Calculated properties

Compound	Case	Theory	Remark	Surface preparation energy (distortion to the adsorption geometry) [eV]	Molecular deformation energy on adsorption [eV]	Interaction energy between the deformed adsorbate and the deformed surface [eV]	non-local van der Waals contribution to the adsorption energy [eV]
SiHMe3 adsorbed on dried amorphous SiO2, with strained, exposed Si and 1.4 free OH per nm²	coverage 0.69 per nm², intact	r2SCAN+rVV10	one small patch, and a learned potential made the glass; the surface is metastable, as it has a lower form; at best metastable, as a reacted form is lower in r2SCAN+rVV10	0.56	0.16	-1.33	-0.29